First-principles data

When PrCo12B6 in R-3m is calculated with r2SCAN meta-GGA, the plasma frequency is 2.72 eV, the rms Fermi velocity is 2.24 ×10⁵ m/s, the resistivity times mean free path is 17.7 ×10⁻¹⁶ Ω m², the lowest plasma frequency is 2.41 eV, the highest plasma frequency is 2.87 eV and the resistivity times mean free path along best axis is 17.5 ×10⁻¹⁶ Ω m². When NbVMn4 in F-43m, No. 216 is calculated with r2SCAN meta-GGA, the plasma frequency is 1.70 eV, the rms Fermi velocity is 1.52 ×10⁵ m/s and the resistivity times mean free path is 28.2 ×10⁻¹⁶ Ω m². We ran r2SCAN meta-GGA on Sc4CoRu2In in R-3m, No. 166 and found that its plasma frequency is 2.25 eV, its rms Fermi velocity is 2.61 ×10⁵ m/s, its resistivity times mean free path is 27.8 ×10⁻¹⁶ Ω m², its lowest plasma frequency is 1.97 eV, its highest plasma frequency is 2.37 eV and its resistivity times mean free path along best axis is 25.2 ×10⁻¹⁶ Ω m². When Hf2Ga3Al3 in Pmmm, No. 47 is calculated with r2SCAN meta-GGA, the plasma frequency is 6.75 eV, the rms Fermi velocity is 8.49 ×10⁵ m/s, the resistivity times mean free path is 9.98 ×10⁻¹⁶ Ω m², the lowest plasma frequency is 6.52 eV, the highest plasma frequency is 7.12 eV and the resistivity times mean free path along best axis is 9.24 ×10⁻¹⁶ Ω m². When HfTa3Ga2 in Fmm2, No. 42 is calculated with r2SCAN meta-GGA, the plasma frequency is 3.62 eV, the rms Fermi velocity is 4.10 ×10⁵ m/s, the resistivity times mean free path is 16.5 ×10⁻¹⁶ Ω m², the lowest plasma frequency is 2.72 eV, the highest plasma frequency is 4.90 eV and the resistivity times mean free path along best axis is 9.43 ×10⁻¹⁶ Ω m². We ran r2SCAN meta-GGA on Pd5ZnAl2 in Pbam and found that its plasma frequency is 3.85 eV, its rms Fermi velocity is 6.22 ×10⁵ m/s, its resistivity times mean free path is 22.0 ×10⁻¹⁶ Ω m², its lowest plasma frequency is 3.46 eV, its highest plasma frequency is 4.39 eV and its resistivity times mean free path along best axis is 18.1 ×10⁻¹⁶ Ω m². We ran r2SCAN meta-GGA on Pd4Si in Fdd2, No. 43 and found that its plasma frequency is 4.38 eV, its rms Fermi velocity is 4.94 ×10⁵ m/s, its resistivity times mean free path is 13.8 ×10⁻¹⁶ Ω m², its lowest plasma frequency is 4.00 eV, its highest plasma frequency is 5.03 eV and its resistivity times mean free path along best axis is 10.7 ×10⁻¹⁶ Ω m². We ran r2SCAN meta-GGA on Nb2MnNi9 in P4/mmm, No. 123 and found that its plasma frequency is 2.07 eV, its rms Fermi velocity is 2.79 ×10⁵ m/s, its resistivity times mean free path is 43.4 ×10⁻¹⁶ Ω m², its lowest plasma frequency is 1.51 eV, its highest plasma frequency is 2.30 eV and its resistivity times mean free path along best axis is 33.9 ×10⁻¹⁶ Ω m². When Ni3Ir in Pmmn, No. 59 is calculated with r2SCAN meta-GGA, the plasma frequency is 4.58 eV, the rms Fermi velocity is 2.91 ×10⁵ m/s, the resistivity times mean free path is 9.53 ×10⁻¹⁶ Ω m², the lowest plasma frequency is 4.15 eV, the highest plasma frequency is 4.87 eV and the resistivity times mean free path along best axis is 7.87 ×10⁻¹⁶ Ω m². When La2Ni8As in Amm2, No. 38 is calculated with r2SCAN meta-GGA, the plasma frequency is 2.26 eV, the rms Fermi velocity is 2.10 ×10⁵ m/s, the resistivity times mean free path is 22.5 ×10⁻¹⁶ Ω m², the lowest plasma frequency is 1.28 eV, the highest plasma frequency is 2.68 eV and the resistivity times mean free path along best axis is 15.6 ×10⁻¹⁶ Ω m². We ran r2SCAN meta-GGA on Sc5Ru4Cd in P4/mmm, No. 123 and found that its plasma frequency is 5.39 eV, its rms Fermi velocity is 5.85 ×10⁵ m/s, its resistivity times mean free path is 10.5 ×10⁻¹⁶ Ω m², its lowest plasma frequency is 4.99 eV, its highest plasma frequency is 5.58 eV and its resistivity times mean free path along best axis is 9.86 ×10⁻¹⁶ Ω m². When Sc4TiRu5 in P4/mmm, No. 123 is calculated with r2SCAN meta-GGA, the plasma frequency is 6.32 eV, the rms Fermi velocity is 6.17 ×10⁵ m/s, the resistivity times mean free path is 8.34 ×10⁻¹⁶ Ω m², the lowest plasma frequency is 5.65 eV, the highest plasma frequency is 6.62 eV and the resistivity times mean free path along best axis is 7.73 ×10⁻¹⁶ Ω m².